Simulation summary

- gas-phase dissociation SiMe(OH) → Si(OH) + CH3: ωB97M-V//ωB97X-D3(BJ) (remark: not checked against measurements) bond dissociation energy D_0 3.23 eV
- the gas-phase dissociation Hf(MeCp)2Me → Hf(MeCp)Me + MeCp: B2GP-PLYP-D3(BJ)//ωB97X-D3(BJ) (remark: not checked against measurements) bond dissociation energy D_0 4.93 eV
- gas-phase dissociation SbH2(OEt) → SbH2 + OEt: r2SCAN-D4//ωB97X-D3(BJ) (remark: not checked against measurements; a structure keeps a stray imaginary mode) bond dissociation energy D_0 2.50 eV
- reaction AlH(NCO)(g) → AlH(g) + NCO(g): B2GP-PLYP-D3(BJ)//ωB97X-D3(BJ) (remark: not checked against measurements) bond dissociation energy D_0 3.97 eV
- gas-phase dissociation Zr(MeCp)2(OMe) → Zr(MeCp)(OMe) + MeCp: B2GP-PLYP-D3(BJ)//ωB97X-D3(BJ) (remark: not checked against measurements) bond dissociation energy D_0 4.59 eV
- gas-phase dissociation MoO2Cl(OMe) → MoOCl(OMe) + O: ωB97M-V//ωB97X-D3(BJ) (remark: not checked against measurements; unsure, as CCSD(T) disagrees) bond dissociation energy D_0 6.03 eV
- the gas-phase dissociation Co(NO) → Co + NO: ωB97M-V//ωB97X-D3(BJ) (remark: not checked against measurements; the double hybrid and the other functionals disagree; a ground state's spin is unsure; spin-contaminated; lacks the spin-orbit correction) bond dissociation energy D_0 1.26 eV
- the gas-phase dissociation Mo(NtBu)(NH2)2 → Mo(NtBu)(NH2) + NH2: ωB97M-V//ωB97X-D3(BJ) (remark: not checked against measurements; a ground state's spin is unsure) bond dissociation energy D_0 3.50 eV